First-principles data

HSE predicts that a substitutional palladium atom (Pd_Ge) in Ge has a minimum Pd–Ge interatomic distance in charge state 0 of 2.37 Å, a distance of the Pd atom from the lattice site, charge 0 of 0.23 Å, a minimum Pd–Ge interatomic distance in charge state -1 of 2.37 Å, a distance of the Pd atom from the lattice site, charge -1 of 0.13 Å, a minimum Pd–Ge interatomic distance in charge state -2 of 2.35 Å and a distance of the Pd atom from the lattice site, charge -2 of 0.02 Å.